DFT results

When the (0001) face of V3AuB5 [P-3m1, no. 164] is calculated with the study of adsorption in HSE06 (starting from r²SCAN's structures), the adsorption energy of H by HSE06 is 0.24 eV, the adsorption energy of CO by HSE06 is -0.42 eV and the adsorption energy of H less that of CO by HSE06 is 0.66 eV.

When the (112) surface of YVO3 [Pnma] (slab: large) is calculated with the study of adsorption in HSE06 (starting from r²SCAN's structures), the adsorption energy of H by HSE06 is -0.20 eV.

We ran the study of adsorption in HSE06 (starting from r²SCAN's structures) on the (0001) face of AlZr4S8 [R-3m, no. 166] and found that its adsorption energy of H by HSE06 is -0.76 eV.

When the (110) face of CuInSiS4 [I-4, no. 82] is calculated with the study of adsorption in HSE06 (starting from r²SCAN+rVV10's structures), the adsorption energy of H by HSE06 is -0.22 eV.

When the (001) face of Si3C4 [P42/mnm, no. 136] (slab: large) is calculated with the study of adsorption in HSE06 (starting from r²SCAN's structures), the adsorption energy of H by HSE06 is -0.69 eV.

When the (010) face of CuAg5 [Cmmm, no. 65] is calculated with the study of adsorption in HSE06 (starting from r²SCAN's structures), the adsorption energy of H by HSE06 is 0.17 eV, the adsorption energy of CO by HSE06 is -0.05 eV and the adsorption energy of H less that of CO by HSE06 is 0.22 eV.

When the (0001) face of Mn13Si2I24 [P-3, no. 147] (slab: large) is calculated with the study of adsorption in HSE06 (starting from r²SCAN's structures), the adsorption energy of H by HSE06 is -0.68 eV.

We ran the study of adsorption in HSE06 (starting from r²SCAN+rVV10's structures) on the (112) face of D022 NbGa3 and found that its adsorption energy of H by HSE06 is -0.32 eV.

We ran the study of adsorption in HSE06 (starting from r²SCAN+rVV10's structures) on the (100) surface of AgAlSiTe4 [I-4] (slab: large) (remark: at this coverage) and found that its adsorption energy of H by HSE06 is 0.13 eV.

When the (001) face of Rb3AsSe4 [Pnma, no. 62] (slab: large) is calculated with the study of adsorption in HSE06 (starting from r²SCAN's structures), the adsorption energy of H by HSE06 is 0.60 eV.

We ran the study of adsorption in HSE06 (starting from r²SCAN+rVV10's structures) on the (011) surface of Rb3VSe3S [Pnma] (slab: large) and found that its adsorption energy of H by HSE06 is 0.08 eV.

When the (0001) face of MnAs2O6 [P63/mcm, no. 193] (slab: large) is calculated with the study of adsorption in HSE06 (starting from r²SCAN's structures), the adsorption energy of H by HSE06 is 1.25 eV.

When the (110) face of half-Heusler MgCuBi is calculated with the study of adsorption in HSE06 (starting from r²SCAN's structures), the adsorption energy of H by HSE06 is -0.14 eV, the adsorption energy of CO by HSE06 is -0.63 eV and the adsorption energy of H less that of CO by HSE06 is 0.49 eV.

When the (100) surface of TaVO5 [Pnma] (slab: large) is calculated with the study of adsorption in HSE06 (starting from r²SCAN+rVV10's structures), the adsorption energy of H by HSE06 is -0.49 eV.

We ran the study of adsorption in HSE06 (starting from r²SCAN's structures) on the (100) surface of Cu7S4 [P-43m] and found that its adsorption energy of H by HSE06 is -0.55 eV.

When the (110) face of β-Mn-type Mo3Al2C is calculated with the study of adsorption in HSE06 (starting from r²SCAN's structures), the adsorption energy of H by HSE06 is -0.96 eV, the adsorption energy of N by HSE06 is -1.17 eV and the adsorption energy of H less that of N by HSE06 is 0.20 eV.

We ran the study of adsorption in HSE06 (starting from r²SCAN's structures) on the (010) surface of NbMoBC [Cmcm] and found that its adsorption energy of H by HSE06 is 0.09 eV.

We ran the study of adsorption in HSE06 (starting from r²SCAN's structures) on the (11-20) face of KGeP [R3m, no. 160] (slab: large) and found that its adsorption energy of H by HSE06 is -0.42 eV.

We ran the study of adsorption in HSE06 (starting from r²SCAN+rVV10's structures) on the (110) face of Zn15PtTe16 [I-42m, no. 121] and found that its adsorption energy of H by HSE06 is -0.21 eV.

We ran the study of adsorption in HSE06 (starting from r²SCAN's structures) on the (101) surface of Ba3GeO5 [P4/ncc] (remark: at this coverage) and found that its adsorption energy of H by HSE06 is -0.26 eV.

We ran the study of adsorption in HSE06 (starting from r²SCAN's structures) on the (11-20) face of Ni4RhGaAl4 [R3m, no. 160] and found that its adsorption energy of H by HSE06 is -0.43 eV.

We ran the study of adsorption in HSE06 (starting from r²SCAN's structures) on the (001) face of MoAlSi [I4mm, no. 107] and found that its adsorption energy of H by HSE06 is -0.86 eV, its adsorption energy of N by HSE06 is -1.26 eV and its adsorption energy of H less that of N by HSE06 is 0.40 eV.

We ran the study of adsorption in HSE06 (starting from r²SCAN's structures) on the (001) face of CaAuTlIn [Pmma, no. 51] and found that its adsorption energy of H by HSE06 is 0.33 eV, its adsorption energy of CO by HSE06 is -0.34 eV and its adsorption energy of H less that of CO by HSE06 is 0.67 eV.

We ran the study of adsorption in HSE06 (starting from r²SCAN's structures) on the (100) face of PdPbSn [Cmce, no. 64] and found that its adsorption energy of H by HSE06 is 0.32 eV, its adsorption energy of CO by HSE06 is -0.86 eV and its adsorption energy of H less that of CO by HSE06 is 1.17 eV.

When the (100) face of YBiS3 [Pnma, no. 62] (slab: large) is calculated with the study of adsorption in HSE06 (starting from r²SCAN+rVV10's structures) (remark: at this coverage), the adsorption energy of H by HSE06 is 1.01 eV.

When the (201) face of Cu2NiGe [Pmmn, no. 59] is calculated with the study of adsorption in HSE06 (starting from r²SCAN's structures), the adsorption energy of H by HSE06 is -0.59 eV.

We ran the study of adsorption in HSE06 (starting from r²SCAN's structures) on the (0001) face of IrCu [P-3m1, no. 164] (remark: on one of two sides that nearly tie) and found that its adsorption energy of H by HSE06 is -0.22 eV, its adsorption energy of CO by HSE06 is -0.64 eV and its adsorption energy of H less that of CO by HSE06 is 0.42 eV.

We ran the study of adsorption in HSE06 (starting from r²SCAN's structures) on the (100) face of Sr3Bi3O7 [P21/m, no. 11] (slab: large) and found that its adsorption energy of H by HSE06 is 0.20 eV.

When the (11-21) surface of W2C [P-31m] is calculated with the study of adsorption in HSE06 (starting from r²SCAN's structures), the adsorption energy of H by HSE06 is -1.11 eV, the adsorption energy of Cl by HSE06 is -2.10 eV and the adsorption energy of H less that of Cl by HSE06 is 0.99 eV.

When the (010) face of Ta3Ru12Ga10Ge [Cmmm, no. 65] is calculated with the study of adsorption in HSE06 (starting from r²SCAN's structures), the adsorption energy of H by HSE06 is -0.23 eV, the adsorption energy of CO by HSE06 is -0.14 eV and the adsorption energy of H less that of CO by HSE06 is -0.08 eV.

When the (0001) face of YAu3Zn2 [P-3m1, no. 164] is calculated with the study of adsorption in HSE06 (starting from r²SCAN's structures), the adsorption energy of H by HSE06 is 0.15 eV, the adsorption energy of CO by HSE06 is -0.42 eV and the adsorption energy of H less that of CO by HSE06 is 0.57 eV.

When the (110) face of K8FeSb7S16 [C2, no. 5] (slab: large) is calculated with the study of adsorption in HSE06 (starting from r²SCAN+rVV10's structures) (remark: on one of two sides that nearly tie), the adsorption energy of H by HSE06 is -0.27 eV.